Calculated properties

| formula | space group | theory | energy of formation [eV per atom] |
|---|---|---|---|
| magnesium metaborate | #97 | r2SCAN | -2.54 |
| WCo2B | #63 | r2SCAN | -0.18 |
| GaNbO3 | #14 | r2SCAN | -2.36 |
| Hg3IrO6 | #15 | r2SCAN | -0.43 |
| GaTiN | #156 | r2SCAN | -1.07 |
| Mn2WO5 | Immm | r2SCAN+U | -1.98 |
| Be2AlO2N | #160 | r2SCAN | -2.44 |
| pyrophosphoryl fluoride | #15 | r2SCAN | -2.51 |
| HfFeSi3 | #32 | r2SCAN | -0.42 |
| Ca3Lu2CrFe4C10 | Amm2 | r2SCAN | -0.14 |
| NaPd2Al | #123 | r2SCAN | -0.60 |
| PdCu2Sb2 | #11 | r2SCAN+rVV10 | -0.12 |
| SrLa2ZnO5 | Pbcm | r2SCAN | -2.99 |
| NbAsO3 | #2 | r2SCAN+rVV10 | -2.23 |
| Sr3LaWN5 | #11 | r2SCAN | -1.22 |
| Ba2V2O5 | #123 | r2SCAN | -2.77 |